First-principles data

HISS run on MgCa₄(0 0 1) slab [P-42₁c], 15.4 Å thick film finished: computed energy band gap = 0.00 eV
rSCAN run on Si3Ge2Sn [Cm] finished: computed energy band gap = 0.39 eV
PBEsol+DMFT run on TiNaCs₂Br₆, film, in (110) orientation,, thickness: approx. 8 Å finished: computed energy band gap = 0.63 eV
PBEsol+DMFT run on Bi₂RhY(1 0 0) slab [P4/nmm], 4.5 Å thick film finished: computed energy band gap = 0.00 eV
r²SCAN+rVV10 run on AlAuS₂(0 1 0) slab [P2/c], 3.5 Å thick film finished: computed energy band gap = 2.10 eV
GGA-PBEsol run on Al2PAs [Pca21], (100) surface, 6.8 Å film finished: computed energy band gap = 1.66 eV
HSE run on YGeS [P4/nmm], (101) surface, 13.7 Å film finished: computed energy band gap = 0.00 eV
r²SCAN run on Ti₂TaO₆(0 0 1) slab [P4₂/mnm], 13.4 Å thick film finished: computed energy band gap = 0.00 eV